First-principles data

compound	symmetry	case	theory	remark	result
YCo$_3$	R-3m, #166	-1.6% biaxial strain in the (0001) plane	PET-OMat-S (machine-learned potential)	-	energy relative to the unstrained structure 4.581 meV per atom; avg. in-plane stress (+ = tension) -3.382 GPa
InGaPAs	Cm, #8	-1.5% biaxial strain in the (001) plane	PBEsol+D3	-	energy relative to the unstrained structure 3.976 meV per atom; avg. in-plane stress (+ = tension) -1.802 GPa
NaLiBa$_2$As$_2$	P-62m, #189	-3% biaxial strain in the (10-10) plane	CHGNet 0.3.0 (machine-learned potential)	-	energy relative to the unstrained structure 4.025 meV per atom; avg. in-plane stress (+ = tension) -0.776 GPa
NaNO$_3$	R32, #155	+6.75% shear strain between [1-100] and [0001]	PBE	-	energy relative to the unstrained structure 1.524 meV per atom; shear stress σ$_s$ 0.524 GPa
Ga$_2$AlN$_3$	Cm, #8	+4.5% biaxial strain in the (100) plane, other dimensions held	MACE-MPA-0 (machine-learned potential)	-	energy relative to the unstrained structure 53.16 meV per atom; avg. in-plane stress (+ = tension) 15.43 GPa
BaAlBO$_3$F$_2$	P-62c, #190	-1% biaxial strain in the (0001) plane	PBEsol	-	energy relative to the unstrained structure 1.610 meV per atom; avg. in-plane stress (+ = tension) -2.068 GPa
MgAl$_2$	Fd-3m, #227	+0.75% biaxial strain in the (001) plane	MACE-MPA-0 (machine-learned potential)	-	energy relative to the unstrained structure 0.489 meV per atom; avg. in-plane stress (+ = tension) 0.553 GPa
Sr2CaTi3O9	Cmmm	+2% uniaxial strain along [010], other dimensions held	rigid-ion Morse (force field)	-	energy relative to the unstrained structure 4.478 meV per atom; uniaxial stress (tension positive) 5.941 GPa
Cd$_2$STe	Cm, #8	+2% biaxial strain in the (010) plane	PET-OMAD-S+D3(BJ) (machine-learned potential)	-	energy relative to the unstrained structure 5.520 meV per atom; avg. in-plane stress (+ = tension) 1.532 GPa
SnGeO4	Cmmm	+2.4% uniaxial strain along [010], other dimensions held	r²SCAN	-	energy relative to the unstrained structure 7.963 meV per atom; uniaxial stress (tension positive) 10.16 GPa
BaSrRu$_2$O$_6$	Amm2, #38	-0.75% biaxial strain in the (100) plane	MACE-MPA-0 (machine-learned potential)	-	energy relative to the unstrained structure 1.105 meV per atom; avg. in-plane stress (+ = tension) -1.785 GPa
wurtzite GaAs	-	-0.75% uniaxial strain along [0001]	bond-order (force field)	-	energy relative to the unstrained structure 0.480 meV per atom; uniaxial stress (tension positive) -0.896 GPa
SnGe$_2$SiO$_8$	C2, #5	+1.5% biaxial strain in the (100) plane	SevenNet-0 (machine-learned potential)	-	energy relative to the unstrained structure 0.811 meV per atom; avg. in-plane stress (+ = tension) 0.501 GPa
wurtzite InP	P63mc	+4.5% uniaxial strain along [0001]	revPBE	-	energy relative to the unstrained structure 16.91 meV per atom; uniaxial stress (tension positive) 4.316 GPa
SrZn2P2	P-3m1	+4.5% shear strain between [11-20] and [0001]	PET-MAD-S 1.6 (machine-learned potential)	-	energy relative to the unstrained structure 5.239 meV per atom; shear stress σ$_s$ 1.806 GPa
InGaSb$_2$	P3m1, #156	+2% uniaxial strain along [1-100], other dimensions held	PET-MAD-S 1.6+D3(BJ) (machine-learned potential)	-	energy relative to the unstrained structure 3.087 meV per atom; uniaxial stress (tension positive) 1.566 GPa
NbV	Cmmm, #65	+2.25% shear strain between [100] and [001]	MACE-MPA-0 (machine-learned potential)	-	energy relative to the unstrained structure 0.128 meV per atom; shear stress σ$_s$ 0.129 GPa
HfWN$_2$	P-6, #174	+2.4% biaxial strain in the (0001) plane	PBE	doubtful	energy relative to the unstrained structure 23.99 meV per atom
K$_2$PO$_3$F	Pnma, #62	+2.4% uniaxial strain along [100]	PBEsol	-	energy relative to the unstrained structure 0.785 meV per atom; uniaxial stress (tension positive) 0.853 GPa
NiTe	-	two-dimensional structure, +3.6% biaxial strain in its plane	PBE	doubtful	energy relative to the unstrained structure 12.26 meV per atom
kesterite Ag$_2$ZnSiSe$_4$	-	-1% uniaxial strain along [100]	PBE	-	energy relative to the unstrained structure 0.274 meV per atom; uniaxial stress (tension positive) -0.341 GPa
AlBSb$_2$	R3m, #160	+2.25% biaxial strain in the (0001) plane	PET-MAD-S 1.6 (machine-learned potential)	-	energy relative to the unstrained structure 9.371 meV per atom; avg. in-plane stress (+ = tension) 2.734 GPa
Pb$_2$HfZrO$_6$	R3m, #160	+1.2% biaxial strain in the (11-20) plane	SevenNet-l3i5+D3(BJ) (machine-learned potential)	-	energy relative to the unstrained structure 2.812 meV per atom; avg. in-plane stress (+ = tension) 2.500 GPa
WMoGe$_2$Si$_2$	Amm2, #38	+0.5% biaxial strain in the (001) plane	PBE	-	energy relative to the unstrained structure 0.912 meV per atom; avg. in-plane stress (+ = tension) 2.112 GPa
Ti$_7$CN$_6$	R-3m, #166	-3.6% uniaxial strain along [1-100]	PET-MAD-S 1.6 (machine-learned potential)	-	energy relative to the unstrained structure 14.71 meV per atom; uniaxial stress (tension positive) -13.66 GPa
Ga$_3$P$_2$As	P3m1, #156	+1.5% uniaxial strain along [0001]	GFN1-xTB (tight binding)	-	energy relative to the unstrained structure 1.758 meV per atom; uniaxial stress (tension positive) 1.643 GPa
InAlO$_3$	Cm, #8	-3% biaxial strain in the (001) plane, other dimensions held	PBEsol	doubtful	energy relative to the unstrained structure 16.43 meV per atom
KSrCO$_3$F	P-6m2, #187	+2% biaxial strain in the (11-20) plane	PBE	-	energy relative to the unstrained structure 2.827 meV per atom; avg. in-plane stress (+ = tension) 1.548 GPa
TaW$_2$N$_3$	P-62c, #190	-1.2% biaxial strain in the (0001) plane	MACE-MPA-0 (machine-learned potential)	-	energy relative to the unstrained structure 8.721 meV per atom; avg. in-plane stress (+ = tension) -11.87 GPa
antiperovskite Sr3SnO	Pm-3m	-3% uniaxial strain along [110]	PBE	-	energy relative to the unstrained structure 7.119 meV per atom; uniaxial stress (tension positive) -2.791 GPa
KLaSn$_2$O$_6$	P4/mmm, #123	+1% biaxial strain in the (110) plane	PBEsol+SOC	-	energy relative to the unstrained structure 2.510 meV per atom; avg. in-plane stress (+ = tension) 2.922 GPa
GaAlSeS	P3m1, #156	+2.4% biaxial strain in the (0001) plane	MACE-MPA-0+D3(BJ) (machine-learned potential)	-	energy relative to the unstrained structure 8.872 meV per atom; avg. in-plane stress (+ = tension) 2.421 GPa